SevenNet-0 (machine-learned potential) predicts that the (100) face of palladium diselenide in Pa-3 (12.6 Å thick film) has a surface energy per unit area of -0.02 J m⁻².
SevenNet-0 (machine-learned potential) predicts that Ta2CSe in P-6m2 has a single-crystal elastic constant C44 of 56.60 GPa, a Poisson's ratio from the Hill-averaged bulk and shear moduli of 0.357, an isotropic aggregate V_P of 5.284 km/s, an aggregate shear-wave velocity V_S of 2.490 km/s and a Θ_D (elastic) of 339.2 K.
PBE+D3(BJ) gives W2Mo2Se5Te3 in P3m1 a unit cell dimension a of 3.354 Å and a unit-cell edge length c of 26.21 Å.
GGA-PBEsol predicts that NbCu in P6_3/mmc has a ΔH_f of 0.58 eV atom⁻¹.